Simulation summary

| crystal | space group | case | method | remark | result |
|---|---|---|---|---|---|
| adsorbate-free Ru(0001) | - | Zn atom (in C2H5Zn; bonded to C, and to 3 Ru of the surface) of the adsorbed product of the step ZnEt2 → ZnEt* + Et*, at a coverage of 0.99/nm² | r2SCAN on r2SCAN+rVV10 geometries | the product may have lower forms | Zn Bader charge (ground state) 0.48 e; Bader charge on Zn in the core-hole state, including the charge of the hole 0.75 e; adsorbate's uptake of Bader electrons in response to core ionisation (overstates the charge transfer) 0.78 |
| amorphous-phase InGaZnO4 | - | O atom (bonded to 2 In and 2 Zn; 3.80 Å from the defect) at an O vacancy holding two H (charge +2; as one H on metal and a hydroxyl; the missing O was bonded to 3 In and 1 Ga; nearest metals In at 2.1 Å, In at 2.2 Å, Ga at 2.3 Å, In at 2.4 Å and Ga at 3.4 Å) | DFT (r2SCAN) | such values missed their lab check; a learned potential made the glass | ¹⁷O quadrupolar coupling constant C_Q 3.38 MHz; quadrupole asymmetry parameter η 0.84 |
| interstitial C at the Σ5 (310)[001] symmetric tilt grain boundary in θ-CuAl2 | - | one solute atom per 0.91 nm² | DFT-PBEsol | not checked against measurements | E_seg at the most stable site, relative to a bulk CuAl2 interstitial site (negative = bound) -0.28 eV |
| SnPtSr | Pnma | geometry optimized at the r²SCAN level, axis convention b < a < c | hybrid DFT (HSE06) | - | mean Fermi velocity vF 6.79 ×10⁵ m/s |
| m-Hf0.5Zr0.5O2 (001) slab in vacuum (P21/c, 6 cation layers) | - | cations ordered in alternating Hf and Zr planes, 1 HF per surface, in-plane cell area 27 Å² | r2SCAN+rVV10 | not checked against measurements; sensitive to the arrangement of H | out-of-plane distance between metal-ion layers 1 and 2, numbered from the termination with the higher vacuum level 2.627 Å; out-of-plane distance between metal-ion layers 2 and 3, numbered from the termination with the higher vacuum level 2.616 Å; out-of-plane distance between metal-ion layers 3 and 4, numbered from the termination with the higher vacuum level 2.618 Å; out-of-plane distance between metal-ion layers 4 and 5, numbered from the termination with the higher vacuum level 2.615 Å; out-of-plane distance between metal-ion layers 5 and 6, numbered from the termination with the higher vacuum level 2.628 Å |
| surface reaction C2H4* → 2 CH2* over the Si-terminated (112) plane of tetragonal WSi2 | - | - | rev-vdW-DF2 | - | breaking C–C bond length in the transition state 2.15 Å; magnitude of the imaginary vibrational wavenumber at the saddle point, slab kept rigid 156 cm⁻¹; net adsorbate charge at the transition state from Bader analysis -1.47 e; ZPVE correction to the forward barrier height -0.09 eV |
| H_i close to the Si(001)–Si3N4 boundary | - | 0.5 Å from interface 1 into the Si, q = +1: bonded to 1 N, q = -1: bonded to 1 Si | TASK | one site in one model; shallow levels aren't counted; its depth differs with its charge | equilibrium trap charge state with EF at Ev of Si 1 e; stable charge state with the Fermi level at the conduction band minimum of Si -1 e |
| AlF* + H* → Al* + HF* on the Mo(111) surface | - | - | r2SCAN+rVV10//rev-vdW-DF2 | this method puts whole depositions too far uphill | ΔE of reaction with adsorbates at infinite separation 1.81 eV |
| gas-phase conversion of ZrCl4 to Zr(SiH3)Cl3 via silylation by Si2H6 with release of SiH3Cl | - | - | r2SCAN-D4//ωB97X-D3(BJ) | not checked against measurements | enthalpy of reaction at 298 K 117.1 kJ/mol |
| amorphous 2:1:2 indium-gallium-zinc oxide | - | O atom (bonded to 1 In, 1 Ga and 1 Zn at 1.80 to 2.08 Å), defect-free quenched configuration #2 | DFT (r2SCAN) | such values missed their lab check; a learned potential made the glass | ¹⁷O quadrupolar coupling constant C_Q -5.47 MHz; quadrupole asymmetry parameter η 0.75 |
| Ni3Si | Pm-3m | O migration by the interstitial mechanism, under 1 bar each of H2O and H2, as if the solution stayed dilute and no compound formed | PBEsol + harmonic transition-state theory on rescaled r2SCAN geometries and vibrations | not checked against measurements | log10 permeability in atoms/(m·s) at 100 °C -36.3; log10 permeability in atoms/(m·s) at 400 °C -10.9; log10 permeability in atoms/(m·s) at 800 °C 1.0 |
| a-SiO2 with a surface OH coverage of 4.1 per nm² | - | ZrCl4 adsorbed on a full inhibitor layer of (dimethylamino)trimethylsilane (bound by SiMe3(NMe2) + H* → SiC3H9* + C2H7N; 2.8 per nm²), less one molecule per cell,, supercell area 1.45 nm², p_gas = 10 Pa | transition-state theory on optB88-vdW//r2SCAN+rVV10 | not checked against measurements; one patch of a glass that a learned potential made; the slab has a lower form; with estimated vibrations | common logarithm of the fraction of sites occupied by the intact molecule at equilibrium at 250 °C, disregarding reactions -3.5 |
| tetragonal perovskite TiPbO3 | - | tungsten interstitial (W_i), each chemical potential set to the energy per atom of the pure element | r2SCAN with HSE06 band edges | a lower state may be missing; an unsure finite-size correction; the guest may have taken a host atom's site; not checked against measurements | formation energy (EF = Eg/2) 1.72 eV; defect charge state q (EF at midgap) 6 e |
| elementary step SiH2N(C(CH3)(NCH3))(CH3)* → SiH2* + Me-amd* on NiSi(111) with mixed Ni/Si termination | - | Me-amd: N,N'-dimethylacetamidinate | optB88-vdW//rev-vdW-DF2 | not checked against measurements | ΔE of reaction with adsorbates at infinite separation -0.11 eV |
| Ta-doped 2H-MoTe2 (P63/mmc, 12.5% of Mo sites substituted, 1.6×10²¹ cm⁻³) | - | layered bulk, periodic dopants (q = 0), undoped r2SCAN+rVV10 cell, w/o SOC | LAK on r2SCAN+rVV10 geometries | not checked against measurements | dopant-induced VB edge shift (host-core reference) 0.141 eV; remaining spectral weight at the top of the valence band 92 %; Ta share of the VB edge 7.5 %; exchange splitting of the valence band maximum (minority minus majority spin) 0.049 eV; conduction-band shift ΔEc relative to the undoped crystal, aligned at the host cores 0.089 eV; band-unfolding weight of the CBM state 92 % |
| AlNi | Pm-3m | freestanding 3.06 nm thick membrane with (111) surface orientation, made, 37 atomic layers, Al-terminated on both sides, T = 300 K, transport along [10-1] | PBEsol on rescaled r2SCAN geometries | not checked against measurements | width-normalised ballistic conductance for a chemical potential shift of -0.2 eV 29.0 G₀/nm; width-normalised ballistic conductance for a chemical potential shift of -0.1 eV 26.8 G₀/nm; width-normalised ballistic conductance for a chemical potential shift of +0.1 eV 27.8 G₀/nm; width-normalised ballistic conductance for a chemical potential shift of +0.2 eV 27.1 G₀/nm |
| second transition state in the aqueous cleavage of the Si-O bond of Si(OSi(OH)3)F2-OSi(OH)3 (a cluster model of SiO2) by water | - | 3 further explicit waters, in pure water, associative path; at this point: H transfer | B3LYP-D4/C-PCM | - | silicon–oxygen separation along the bond to the leaving group 1.649 Å; magnitude of the unstable-mode frequency 517 cm⁻¹ |
| MoSi2 | I4/mmm | Re on Mo's site | DFT-PBEsol | not checked against measurements | relative formation energy of Re (most stable site = 0) under extreme Mo-rich conditions, at which a native defect forms at no energy cost 0.00 eV; relative formation energy of Re (most stable site = 0) under extreme Si-rich conditions, at which a native defect forms at no energy cost 0.00 eV; relative formation energy of Re (most stable site = 0) at chemical potentials midway between the two limits 0.00 eV |
| aqueous cleavage of the Si-Cl bond of Si(OSiH3)(OH)2-Cl (a cluster model of SiO2 with leftover Cl) by acid hydrolysis with H3O⁺ | - | 1 M etchant, 3 more waters treated explicitly, associative channel | LC-ωPBE-D3(BJ)/SMD//B3LYP-D4 | this method missed its lab check; probably too high, as the hydronium must stay beside the bond | maximum Gibbs energy rise from the reactants or any minimum to a later transition state at 25 °C 64.4 kJ/mol; log10(k_Eyring/s⁻¹) per bond at 25 °C with 1 mol/L etchant 1.5 |
| yttrium and cerium co-doped monoclinic HfO2 (P21/c) on 12.5% and 6.25% of cation sites respectively, with 3.12% of O sites vacant for charge compensation | - | fully relaxed, single Hf26Y4Ce2O62 SQS | DFT (r2SCAN) | not checked against measurements | tr(ε∞)/3 4.53 |
| amorphous In-Ga-Zn oxide (In:Ga:Zn = 4:2:3) | - | O atom (bonded to 2 In and 1 Ga; 3.68 Å from the defect) at an O vacancy holding one H (charge -1; as H on metal; the missing O was bonded to 1 In, 1 Ga and 2 Zn; nearest metals Ga at 1.7 Å, Zn at 2.1 Å, In at 2.5 Å, Zn at 2.9 Å and Zn at 3.5 Å) | LAK on r2SCAN geometries | such values missed their lab check; a learned potential made the glass; it may ionize in a larger cell; metals trap two of the electrons, and in HSE06 such forms are almost never as stable as charge +1 | ¹⁷O quadrupolar coupling constant C_Q -3.82 MHz |
| amorphous 10:1:1 indium-gallium-zinc oxide | - | O atom (bonded to 2 In and 1 Ga; 3.78 Å from the defect) at an O vacancy holding two H (charge +2; as one H on metal and a hydroxyl; the missing O was bonded to 3 In and 1 Zn; nearest metals In at 1.9 Å, In at 2.3 Å, Zn at 2.6 Å, In at 2.8 Å and In at 3.4 Å) | DFT (r2SCAN) | such values missed their lab check; a learned potential made the glass | ¹⁷O quadrupolar coupling constant C_Q 4.66 MHz; quadrupole asymmetry parameter η 0.22 |
| α-BeO | - | substitutional silicon on the beryllium site (Si_Be) | r2SCAN with HSE06 band edges | a further charge may be stable | q_max (stable charge states) 2 e; lowest stable defect charge state -4 e |
| the fourth transition state in the aqueous cleavage of the Ge-O bond of Ge(OH)F2-OGe(OH)3 (a cluster model of GeO2) by H3PO4 | - | 3 further explicit waters, etchant at 1 mol/L, associative path; at this point: 2 H transfers | B3LYP-D4/C-PCM | - | germanium–oxygen separation along the bond to the leaving group 2.034 Å; magnitude of the unstable-mode frequency 616 cm⁻¹ |